DFT results

At the r2SCAN+rVV10 level, cubic LiRuIn2 in Fm-3m, cubic shows a mass density of 8.40 g/cm3, a formation energy ΔEcp relative to the most competing phases of 48 meV/atom, an E_coh per atom of 3.61 eV per atom and a total density of states (TDOS) at EF of 0.48 per eV per atom.

At the r2SCAN, at 300 K with vibrations level, G-phase Ti6Ni7Al16 shows a V(300 K) from r2SCAN with phonon contributions of 14.09 Å³/atom.

According to Boltzmann equation in the hybrid HSE06, orthorhombic CN in Pnnm, orthorhombic has a coherence fraction κC/κL at room temperature (HSE06, BTE) of 0.02 %, an anisotropy factor κ_lat(max)/κ_lat(min) at room temperature from the BTE with the HSE06 hybrid functional of 2.42, a LTC in the most thermally resistive direction at room temperature from the phonon Boltzmann equation at the HSE06 level of 397.58 W/mK, a mean ratio of phonon linewidth to phonon frequency at room temperature from the Boltzmann equation with HSE06 force constants of 0.10 % and a HSE06 lattice thermal conductivity κ_lat at room temperature, averaged over x, y and z of 608.9 W/mK.

According to r²SCAN, the (111) surface of HfTiIr6 in P4/mmm has a vacuum work function of 4.63 eV.

At the r2SCAN+rVV10 level, CoPt3Bi8 in P2/m shows a net magnetic moment μ of 0.00 μB/atom.

According to r2SCAN+U with independent particles and r2SCAN+U's gap, orthorhombic CaV3O7 in Pnma, orthorhombic has a polarization-dependent absorption edge shift of 0.14 eV, an ion-clamped dielectric constant within the independent-particle approximation (IPA) of 4.31, an optical absorption coefficient α at 589 nm of 0.00 per μm and a theoretical maximum solar cell efficiency for a film 30 nm thick of 2.11 %.

At the full matrix elements in PBEsol, on HSE06's bands level, alpha-As4S4 shows a hole mobility calculated with full matrix elements of 22 cm²/Vs.

According to r2SCAN+U, the (10-1) surface of CuV2O6 in P-1 has a specific surface energy of 0.45 J m⁻².